Calculated properties

| Crystal | System | Method | Remark | Activation barrier from the adsorbed reactant [eV] |
|---|---|---|---|---|
| CH3C(O)CHC(CH2)O* → CH2C(O)CHC(CH2)O* + H* on Ru(10-15) | - | RPBE//rev-vdW-DF2 | - | 0.47 |
| SiOC(CH3)(CHC(CH3)(O))* → acac* + Si* on the Mo(110) surface | acac: acetylacetonate | optB88-vdW//rev-vdW-DF2 | the same calculation in rev-vdW-DF2 missed its lab check; the saddle has no imaginary mode on a rigid slab; the top lies below the separated reactants or products | -0.14 |